{"compound": "rhombohedral AmLaO4", "space_group": "#166", "method": "DFT-r2SCAN", "ε2^inter(3 eV)": 2.6, "ε2^inter(5 eV)": 3.3}
{"compound": "cubic Ga2Ti3N", "space_group": "#213", "method": "DFT-r2SCAN", "ε2^inter(0.5 eV)": 48, "ε2^inter(0.75 eV)": 35, "ε2^inter(1 eV)": 30, "ε2^inter(1.25 eV)": 22, "ε2^inter(1.5 eV)": 17, "ε2^inter(2 eV)": 18}
{"compound": "CaLaBi", "space_group": "I4/mmm", "method": "r2SCAN+rVV10", "ε2^inter(0.5 eV)": 6.2, "ε2^inter(0.75 eV)": 12, "ε2^inter(1 eV)": 13, "ε2^inter(1.25 eV)": 14, "ε2^inter(1.5 eV)": 11, "ε2^inter(2 eV)": 6.6}
{"compound": "rhombohedral Au3Y2Ca2", "space_group": "#166", "method": "DFT-r2SCAN", "ε2^inter(3 eV)": 3.1, "ε2^inter(5 eV)": 5.4}
{"compound": "cubic ZnLa3N", "space_group": "#221", "method": "r2SCAN+rVV10", "ε2^inter(3 eV)": 5.6, "ε2^inter(5 eV)": 8.3}
{"compound": "orthorhombic Zn6HfMg", "space_group": "#38", "method": "DFT-r2SCAN", "ε2^inter(0.5 eV)": 90, "ε2^inter(0.75 eV)": 46, "ε2^inter(1 eV)": 35, "ε2^inter(1.25 eV)": 31, "ε2^inter(1.5 eV)": 31, "ε2^inter(2 eV)": 29}
{"compound": "orthorhombic Ti3MgN", "space_group": "#63", "method": "DFT-r2SCAN", "ε2^inter(3 eV)": 10, "ε2^inter(5 eV)": 8.0}
{"compound": "La2ZnGe3", "space_group": "Pmm2", "method": "DFT-r2SCAN", "ε2^inter(3 eV)": 14, "ε2^inter(5 eV)": 8.6}
{"compound": "orthorhombic BiAu2Ag5", "space_group": "#71", "method": "DFT-r2SCAN", "ε2^inter(3 eV)": 5.5, "ε2^inter(5 eV)": 4.7}
{"compound": "hexagonal HfLaB4", "space_group": "#191", "method": "DFT-r2SCAN", "ε2^inter(0.5 eV)": 16, "ε2^inter(0.75 eV)": 18, "ε2^inter(1 eV)": 15, "ε2^inter(1.25 eV)": 15, "ε2^inter(1.5 eV)": 12, "ε2^inter(2 eV)": 20}
{"compound": "tetragonal Ag4Cu3", "space_group": "#139", "method": "DFT-r2SCAN", "ε2^inter(0.5 eV)": 9.2, "ε2^inter(0.75 eV)": 3.6, "ε2^inter(1 eV)": 6.7, "ε2^inter(1.25 eV)": 4.3, "ε2^inter(1.5 eV)": 1.9, "ε2^inter(2 eV)": 2.9}
{"compound": "rhombohedral AlRu3Y2", "space_group": "#166", "method": "DFT-r2SCAN", "ε2^inter(3 eV)": 14, "ε2^inter(5 eV)": 6.7}